compound & functional & remark & d(ad–Co), shortest, most stable site [angstrom] & Δz from the clean surface's topmost atom, at the most stable binding site [angstrom] & Bader charge at the lowest-energy site [e] & unsigned Hirshfeld spin moment of the adatom in its ground-state adsorption site [μ_B] \\
\hline
a single Co adatom on Co(0001) with Ta in a quarter of its top layer & RPBE & the added element's arrangement is assumed & 2.28 & 1.54 & 0.01 & 2.14 \\